DFT results

Crystal	Symmetry	System	Functional	Result	experimental value
VAlO4	Cmcm	-	DFT-r2SCAN	D_calc 3.65 g/cm^3; E_hull (compound itself excluded from the hull) 21 meV per atom; atomisation energy per atom 6.11 eV atom⁻¹	-
AlGaO3	Pnma	-	DFT-r2SCAN	E_form -2.69 eV atom⁻¹	-
Rh3CrO6	R-3	-	DFT-r2SCAN	highest magnetic moment on any atom 2.36 μB; magnetization 0.00 T; E(lowest non-FM order) − E(FM) -4 meV per magnetic atom	-
monoclinic Co3Se4	-	-	r²SCAN+rVV10	D_calc 7.05 g/cm^3; E_hull (compound itself excluded from the hull) 25 meV per atom; atomisation energy per atom 4.00 eV atom⁻¹; D(E_F) 0.13 per eV per atom	Co3Se4 (bornhardtite, Fd-3m): density 6.166 g/cm³ (calculated from X-ray cell)
YSi3O	P-3m1	temperature: 300	r²SCAN+rVV10	highest principal lattice thermal conductivity (LTC) at 300 K from an r2SCAN phonon BTE calculation 27.38 W/m-K; average LTC at 300 K excluding isotope scattering, from r2SCAN Boltzmann transport calculations 22.36 W/m-K; fractional four-phonon contribution to the inverse lifetime of heat-carrying phonons at 300 K from Boltzmann transport theory at the r2SCAN level 3.8 %; thermal-conductivity-weighted median phonon mean free path at 300 K from r2SCAN BTE calculations 47.7 nm; lattice contribution to the thermal conductivity along a at 300 K (Boltzmann transport, r2SCAN functional) 27.38 W/m-K; BTE-calculated b-direction phonon thermal conductivity κ_ph at 300 K in r2SCAN 27.38 W/m-K	-
Ti4Zn3MgO12	R3	-	DFT-HSE06	calculated bandgap 4.66 eV	-
Ga2NiS4	P-3m1	-	r²SCAN+rVV10	thermal-conductivity-weighted median phonon mean free path at 300 K from r2SCAN BTE calculations 75.8 nm; fractional four-phonon contribution to the inverse lifetime of heat-carrying phonons at 300 K from Boltzmann transport theory at the r2SCAN level 5.0 %	-
SnAg3Li6	P4/mmm	-	DFT-r2SCAN	D_calc 4.78 g/cm^3; E_hull (compound itself excluded from the hull) 94 meV per atom; atomisation energy per atom 2.31 eV atom⁻¹; D(E_F) 0.32 per eV per atom	-
Re2Mo4PbSe8	P-1	-	HSE06, on the structure from r²SCAN+rVV10, of the electrons alone, at long wavelengths	optical birefringence from the HSE06 hybrid functional 0.163; n_HSE06 3.726	-
TiAlSbO6	P42nm	-	r²SCAN+U	volume per atom 10.3 Å^3/atom	-
TaTi2C3	P-3m1	-	DFT-r2SCAN	net magnetic moment μ 0.00 μB/atom	-
Sn2Sb2Se5	P-3m1	temperature: 900, bands: hse06, carriers: holes, doping: 19	perturbation theory (r²SCAN)	electronic relative permittivity ε_el provided to AMSET 24.8	-
Pt3HfS8	P-3m1	-	DFT-HSE06	calculated minimum direct band gap 1.76 eV; calculated SOC-corrected band gap 1.61 eV	-
NbSbO5	C2/m	-	DFT-HSE06	calculated bandgap 4.13 eV	-
Pd2MnSc	P4/mmm	-	DFT-r2SCAN	E_form -0.71 eV atom⁻¹	-
Zn3Fe	R-3m	-	DFT-r2SCAN	D_calc 7.95 g/cm^3; E_hull (compound itself excluded from the hull) 37 meV per atom; atomisation energy per atom 2.26 eV atom⁻¹; D(E_F) 0.30 per eV per atom	-
NiZn2SeO6	C2/c	-	r²SCAN+U	K_0 165 GPa	-
Mn2CuP2N5	Cmc21	-	r²SCAN+U	volume per atom 10.7 Å^3/atom	-
BeZnTe2	Pna21	-	G0W0 with spin-orbit coupling	calculated bandgap 2.94 eV	-
MgHfTiZnAl4	Pmm2	spin-orbit: if heavy	the Boltzmann equation for a metal (r²SCAN, scaled by Ziman's formula, with PBEsol's spin-orbit correction)	phonon-limited resistivity at 77 K from the Ziman formula (r2SCAN, including any spin-orbit correction) 1.08 μΩ-cm	-
IrScLiP	F-43m	-	DFT-r2SCAN	net magnetic moment μ 0.00 μB/atom	-
KN3H	P1	-	DFT-HSE06	static dielectric constant 5.5	-
Sn19Zn4Sr3Ba	R3	-	r²SCAN+rVV10	D_calc 5.88 g/cm^3; E_hull (compound itself excluded from the hull) 57 meV per atom; atomisation energy per atom 3.24 eV atom⁻¹	-
Sn2Co4CaSb10	P1	-	DFT-HSE06	calculated bandgap 0.28 eV	-
NaKTeS2	Cmc21	-	DD-r²SCANH with spin-orbit coupling	energy by which the lowest direct gap exceeds the band gap with the DD-r2SCANH functional 0.08 eV	-
SiO2	I-42d	temperature: 600	DFT-r2SCAN	highest principal lattice thermal conductivity (LTC) at 600 K from an r2SCAN phonon BTE calculation 4.91 W/m-K; average LTC at 600 K excluding isotope scattering, from r2SCAN Boltzmann transport calculations 4.89 W/m-K; fractional four-phonon contribution to the inverse lifetime of heat-carrying phonons at 600 K from Boltzmann transport theory at the r2SCAN level 42.0 %; thermal-conductivity-weighted median phonon mean free path at 600 K from r2SCAN BTE calculations 2.9 nm; lattice contribution to the thermal conductivity along a at 600 K (Boltzmann transport, r2SCAN functional) 4.91 W/m-K; BTE-calculated b-direction phonon thermal conductivity κ_ph at 600 K in r2SCAN 4.91 W/m-K	-
SrNi12B6	R-3m	-	DFT-r2SCAN	D_calc 7.39 g/cm^3; E_hull (compound itself excluded from the hull) -55 meV per atom; atomisation energy per atom 5.34 eV atom⁻¹; D(E_F) 0.47 per eV per atom	-
AlHgSi5As3	P1	-	r²SCAN+rVV10	K_0 81 GPa	-
Al4ZnMgS8	F-43m	-	DFT-r2SCAN	E_form -1.30 eV atom⁻¹	-
AlHg2AgTe4	Pc	-	r²SCAN+rVV10	E_form -0.27 eV atom⁻¹	-
In2AsP	P-4m2	temperature: 300, mass of: P, mass: 14.0	Boltzmann equation in r²SCAN+rVV10, with P's mass set to 14	κ_l,avg (300 K, BTE, r2SCAN, mass of one element modified) 32.14 W/m-K; largest eigenvalue of κ_lat (r2SCAN, phonon BTE, T = 300 K, one element's mass altered) 33.09 W/m-K; minimum over directions of the lattice thermal conductivity κ_l at 300 K from r2SCAN Boltzmann transport with mass substitution on one element 30.24 W/m-K; lattice thermal conductivity anisotropy κ_max/κ_min at 300 K with one element's mass changed (BTE, r2SCAN) 1.09; direction-averaged κ_L at 300 K without isotope scattering (r2SCAN phonon BTE, modified atomic mass for one element) 32.23 W/m-K; mean relative phonon linewidth at 300 K (BTE, r2SCAN, one element's mass changed) 0.80 %	-
Mn4Dy3CaB16	Pm	double counting: fixed, bands: r2scan, kelvin: 600	r²SCAN+DMFT at 600 K with a fixed double counting, paramagnetic, with an assumed rate for phonons	ρ_DMFT(600 K) 238 μΩ-cm	-